Task: estimate the DFT (r2SCAN) result for the Sc₀.₉Zr₀.₁O₁.₅₅/Si heterojunction (remark: a learned potential made the glass; this method failed its lab check).
Answer: insulator density 3.889 g/cm³ and insulator's optical permittivity 4.226

Task: estimate the r²SCAN with HSE06 band edges result for interstitial Ga in InGaO₃ (#148) (at the allowed chemical potentials that minimize its formation energy) (remark: further charges may be stable).
Answer: formation energy with Fermi level at valence band top (charge +1) -0.63 eV

Task: estimate the revTPSS result for CdSb (Pbca).
Answer: energy of formation 0.0 eV per atom
Experiment gives it a formation enthalpy of -14.4 kJ/mol (298 K).

Q: What does DFT (r2SCAN) give for Y₃CuAu₂Cd₂In (#38)?
A: The quadrupole coupling size (Au) is 276 MHz and the highest NQR line (Au) is 138 MHz.

Task: estimate the r²SCAN with HSE06 band edges result for a Nb-on-Al antisite defect in monoclinic AlNbO₄ (remark: further charges may be stable).
Answer: zero phonon line (hole capture at charge +1) 3.80 eV, relaxation energy (hole capture at charge +1) 0.60 eV, mean phonon energy (hole capture at charge +1) 94 meV, lower bound on the Huang Rhys factor (hole capture at charge +1) 6.4, classical barrier to nonradiative capture (hole capture at charge +1) 4.25 eV and emission peak if radiative (hole capture at charge +1) 3.20 eV

Q: What does DFT (r2SCAN) give for PtCu₂Zn₆ (#164)?
A: The field gradient Vzz (Pt) is -5.71 ×10²¹ V/m² and the field gradient's asymmetry (Pt) is 0.00.

Q: What does r²SCAN + spin-orbit coupling give for AgZn₂F₅ (#63)?
A: The undoped conductivity over relaxation time (a, 900 K) is 0.00021 ×10¹⁸ per Ω m s, the undoped conductivity over relaxation time (b, 900 K) is 0.00014 ×10¹⁸ per Ω m s and the undoped conductivity over relaxation time (c, 900 K) is 0.00016 ×10¹⁸ per Ω m s.

Q: What does r²SCAN+rVV10 give for C4H4Li2O6 (C2221) (at 300 K)?
A: The frequency below which heat is carried (90%) is 158 cm-1.

Task: estimate the r²SCAN with HSE06 band edges result for S at the F position in Ba₃NF₃ (#11) (Wyckoff 2e, x = 0.65, y = 0.25, z = 0.61, equilibrated with the competing phases the compound would decompose into) (remark: further charges may be stable).
Answer: formation energy with Fermi level in mid gap 1.15 eV

Task: estimate the DFT (r2SCAN) result for CuSeO₄ (#2) (300 K).
Answer: lattice thermal conductivity 3.9 W/(m K), isotopically pure lattice thermal conductivity 3.9 W/(m K), lattice thermal conductivity in 100 nm grains 3.1 W/(m K), lattice thermal diffusivity 1.8 mm²/s and heat capacity weighted anharmonic linewidth percent of frequency 2.5

Task: estimate the r²SCAN + spin-orbit coupling result for free carriers (electrons) in C14 HfAl₂ (#194) (remark: The undoped crystal's own electrons and holes change the coefficient by 10 μV/K or more up to 10²¹ per cm³ at 300 K, up to 10²¹ at 600 K and up to 10²¹ at 900 K, and the second set's often at heavier doping and lower temperature too. Those values hang on the overlap, and on giving electrons and holes the same relaxation time. HSE06 gives these bands no gap).
Answer: Seebeck coefficient at 600 K (doping 1e+19 per cm³) -6 μV/K

Task: estimate the hybrid DFT (HSE06) result for P vacancy in monoclinic GeP (C2/m) (site 4i at 0.34 0 0.95) (remark: further charges may be stable).
Answer: transition level above valence band (-1/-2) 0.98 eV and transition level below conduction band (-1/-2) 0.13 eV

Q: What does hybrid DFT (HSE06) give for the Ni interstitial in melt-quenched amorphous SiO₂ (remark: this method missed its lab check; a learned potential made the glass; HSE06 spreads holes too much in silica)?
A: The standard deviation over sites of the vertical level above valence band (charge +1 to 0) is 0.15 eV.

Q: What does r²SCAN+rVV10 and r²SCAN give for BaSrTe2 (R-3m)?
A: The hole polaron mass is 0.86 m_e.

Task: estimate the HSE06 + spin-orbit coupling result for Y₃AlC₃ (#51).
Answer: undoped Seebeck coefficient (a, 300 K) 4 μV/K, undoped Seebeck coefficient (a, 600 K) 1 μV/K and undoped Seebeck coefficient (a, 900 K) -5 μV/K

Task: estimate the r²SCAN+rVV10 result for KHg₂F₆ (#12).
Answer: field gradient Vzz (Hg) -25.4 ×10²¹ V/m² and field gradient's asymmetry (Hg) 0.58

Task: estimate the r²SCAN with HSE06 band edges result for Gd at the Cd position in CdCN₂ (#166) (at the chemical potentials of the host's decomposition phases).
Answer: formation energy with Fermi level at valence band top (charge +1) -1.32 eV and formation energy with Fermi level at valence band top (charge -1) 4.88 eV

Task: estimate the r²SCAN+U shifted to the HSE06 gap result for Ba4UTi3O12 (I4/mmm).
Answer: onset of direct absorption at 10 per μm 2.10 eV

Task: estimate the DFT (r2SCAN) result for NaMnPdO₄ (#74).
Answer: mean field temperature 169 K, Curie Weiss temperature -166 K, magnon bandwidth 22 meV, fastest magnon speed 9.8 km/s and slowest magnon speed 1.2 km/s

Task: estimate the r²SCAN+U shifted to the HSE06 gap result for Zn2NiV3O8 (C2).
Answer: direct absorption at 589 nm 11 per μm

Q: What does HSE06 + spin-orbit coupling give for holes in CuHg2BSe4 (I-4)?
A: The Seebeck coefficient at 600 K (doping 1e+18 per cm³) is 604 μV/K, the Seebeck coefficient at 600 K (doping 1e+19 per cm³) is 414 μV/K, the Seebeck coefficient at 600 K (doping 1e+20 per cm³) is 234 μV/K and the Seebeck coefficient at 600 K (doping 1e+21 per cm³) is 113 μV/K.

Q: What does DFT (r2SCAN) give for ScIrSi3 (I4mm)?
A: The field gradient Vzz (Ir) is -8.73 ×10²¹ V/m² and the field gradient's asymmetry (Ir) is 0.00.

Task: estimate the DFT (r2SCAN) result for YCu3Au2 (P6/mmm).
Answer: field gradient Vzz (Au) -14.2 ×10²¹ V/m², field gradient's asymmetry (Au) 0.00, quadrupole coupling size (Au) 187 MHz and highest NQR line (Au) 93.6 MHz

Q: What does r²SCAN + spin-orbit coupling give for EuAl₂S₄ (#66)?
A: The orbital moments (spins along a, Eu) is -0.010 μB and the orbital moments (spins along b, Eu) is -0.004 μB.

Task: estimate the DFT (r2SCAN) result for Sr4IrGa3 (Pmm2).
Answer: field gradient Vzz (Ir) 16.9 ×10²¹ V/m², field gradient's asymmetry (Ir) 0.87, quadrupole coupling size (Ir) 334 MHz and highest NQR line (Ir) 187 MHz

Task: estimate the r²SCAN + spin-orbit coupling result for Fe14CoSi (Cmmm).
Answer: orbital moments (spins along c, Si) -0.002 μB and orbital moments (spins along a, Si) -0.002 μB

Q: What does r²SCAN+rVV10 give for CdS (#160)?
A: The rms displacement along one axis at 298 K (Cd) is 0.140 Å and the rms displacement along one axis at 298 K (S) is 0.126 Å.

Task: estimate the r²SCAN + spin-orbit coupling result for p-type carriers in Au₃GeP₇ (#11) (remark: The undoped crystal's own electrons and holes change the coefficient by 10 μV/K or more up to 10²⁰ per cm³ at 300 K, up to 10²¹ at 600 K and up to 10²¹ at 900 K, and the second set's often at heavier doping and lower temperature too. Those values hang on the overlap, and on giving electrons and holes the same relaxation time. r2SCAN can close a real gap).
Answer: Seebeck coefficient at 600 K (doping 1e+18 per cm³) 8 μV/K

Task: estimate the r²SCAN shifted to the HSE06 gap result for NaIrAsO₆ (#163).
Answer: direct absorption at 589 nm 14 per μm

Task: estimate the r²SCAN+rVV10 result for Ca₁₂As₆N (#148).
Answer: quadrupole coupling size (N) 0.588 MHz and highest NQR line (N) 0.441 MHz

Q: What does r²SCAN+rVV10 give for C₁₆H₆AuCuF₁₀N₂ (#1)?
A: The quadrupole coupling size (Au) is 1217 MHz and the highest NQR line (Au) is 609 MHz.

Task: estimate the DFT (r2SCAN) result for SrAu₂Sn (#62).
Answer: field gradient Vzz (Au) -25.8 ×10²¹ V/m² and field gradient's asymmetry (Au) 0.62